DFT results

formula & space group & system & method & remark & result \\
\hline
LiNbOsSn & F-43m & - & DFT (LDA) & doubtful: the gap is so narrow that the bands may be inverted & direction-averaged hole mass m$_h$ (harmonic mean) 0.478 m_e \\
B$_4$AsP$_3$ & P-43m & - & DFT (PBEsol) & - & conduction-band effective mass 0.36 m_e \\
BeHg$_2$ZnTe$_4$ & R3m & biaxial ε$_∥$ = +2.4%, (10-10) plane & B3PW91 & - & computed band gap 0.84 eV \\
Sc3Hf2ZrIr6 & C2/m & - & DFT (PBEsol) & - & electronic density of states near the Fermi level (within about 0.4 eV) 0.545 states/eV per atom; Voigt–Reuss–Hill shear modulus 76.91 GPa; Young's modulus (Voigt–Reuss–Hill average) 204.6 GPa; highest Γ-point phonon frequency of the simulation cell 274.3 cm⁻¹; ScHfIr$_2$–ScZrIr$_2$ mixing energy (Cmmm endmembers as reference) 0.475 meV atom⁻¹; ν (Hill average) 0.330 \\
Cd$_3$Pt$_4$In & I4/mmm & - & hybrid DFT (HSE06) & - & electronic density of states near the Fermi level (within about 0.2 eV) 0.199 states/eV per atom \\
LaPtSi & I4$_1$md & biaxial ε$_∥$ = -1.5%, (001) plane & SCAN+rVV10 & doubtful & strain energy per atom 5.444 meV atom⁻¹ \\
V$_2$Ru$_3$ & I4/mmm & - & DFT (PBEsol) & - & lowest zone-center optical phonon frequency (negative if imaginary) 91.57 cm⁻¹ \\
Sc4Ir2Cu & R-3m & - & DFT (r2SCAN) & - & room-temperature resistivity 22.5 μΩ-cm \\
CaMgSeS & Amm2 & ε_[010] = -1.2%, uniaxial & r2SCANh & - & computed minimum direct energy gap 3.858 eV \\
Ta2Ru2VN5 & P-6m2 & - & SCAN & - & electronic density of states near the Fermi level (within about 0.2 eV) 0.614 states/eV per atom \\
Cs$_2$SrCl$_4$ & I4/mmm & at the lattice parameters of Cs$_2$CaCl$_4$ & hybrid DFT (HSE06) & - & computed band gap 6.41 eV \\
Ti$_2$WZn & Fm-3m & - & rev-vdW-DF2 & doubtful: it includes the strain energy of another functional's geometry & formation energy per atom -0.07 eV/atom \\
LaPdGa & C2/m & - & DFT (r2SCAN) & - & formation energy per atom -0.85 eV/atom \\
La$_2$YO$_3$ & P-3m1 & +2.4% equibiaxial strain in (0001), other strain components zero & MACE-MPA-0 (machine-learned potential) & - & strain energy per atom 17.63 meV atom⁻¹; half-trace of the in-plane stress tensor (compression negative) 6.902 GPa \\
Zn$_5$Se$_4$Te & R3m & - & PET-OMAD-S (machine-learned potential) & without LO-TO splitting & maximum zone-center phonon frequency (no LO-TO splitting) 236 cm⁻¹ \\
NaAlSe2 & R-3m & - & hybrid DFT (HSE06) & - & computed band gap 2.45 eV \\
Sr2Au3Sn & R-3m & - & rev-vdW-DF2 & - & computed band gap 0.00 eV \\
KRbSrCd$_2$S$_4$ & Cm & - & DFT (r2SCAN) & - & cell volume per atom 28.4 Å^3/atom \\
Hf$_2$ZrPtS$_8$ & C2/m & - & GLLB-SC & doubtful & conduction-band effective mass 0.44 m_e \\
Cd2Sn2As2PSb & C2 & - & hybrid DFT (HSE06) & - & computed band gap 0.35 eV \\
Ba$_2$SH$_2$ & P-3m1 & at 8 GPa & HISS & - & computed band gap 3.38 eV \\
V2O & P-3m1 & - & MS-B86bl & - & electronic density of states near the Fermi level (within about 0.2 eV) 0.650 states/eV per atom; Fermi velocity averaged over the Fermi surface 2.602 10⁵ m/s \\
ideal beta-cristobalite GeO$_2$ & - & - & DFT (r2SCAN) & - & highest Γ-point phonon frequency of the simulation cell 1117 cm⁻¹ \\
Hf$_2$TeSe$_3$ & Cm & - & DFT (PBEsol) & doubtful: it includes the strain energy of another functional's geometry & HfSe$_2$–HfTe$_2$ mixing energy (P-3m1 endmembers as reference) 4.945 meV atom⁻¹ \\